DFT results

According to DFT (LDA), Ag2CoAl (P3m1) (at 2.5 GPa) has a net moment of 0.21 μB/atom.

At the PBE+D3(BJ) level, PbCdSSe (P-6m2) shows a computed band gap of 0.00 eV.

According to GFN1-xTB (tight binding), In2Ga5P7 (R3m) (uniaxial strain ∥ [1-100]: +4.5%) has an energy relative to the unstrained cell of 13.31 meV/atom and a uniaxial stress, positive in tension of 4.082 GPa.

According to SevenNet-0 (machine-learned potential), InScO3 (R32) (remark: without LO-TO splitting) has a top optical phonon of 586 cm-1.

At the DFT-PBEsol level, Sc3InN4 (Cmmm) shows a volume of 11.5 Å³/atom.

At the DFT-r2SCAN level, NaZnCO3F (P-6m2) shows an energy of formation of -1.89 eV/atom.

According to DFT-PBEsol, TiWO5 (Pm) has a mean electron mass of 0.66 m_e.

At the PET-OMat-S (machine-learned potential) level, TaAl5 (R-3c) (uniaxial strain ∥ [0001]: +0.75%) shows a volume of 16.4 Å³/atom.

At the revPBE level, a freestanding sheet of CdO (remark: doubtful: the gap is so narrow that the bands may be crossed or inverted) shows a computed band gap of 0.12 eV.

At the PET-OMat-S (machine-learned potential) level, NaCrO2 (C2/m) (+3% biaxial strain in the (001) plane, other dimensions held) shows an energy relative to the unstrained cell of 20.18 meV/atom and a mean in-plane stress, positive in tension of 9.406 GPa.

At the PET-OMAD-S+D3(BJ) (machine-learned potential) level, Sn4Se3S5 (Cm) (remark: without LO-TO splitting) shows a top optical phonon of 311 cm-1.

According to WC, BC8 Sn has a density of states within about 0.2 eV of the Fermi level of 0.302 states/eV per atom.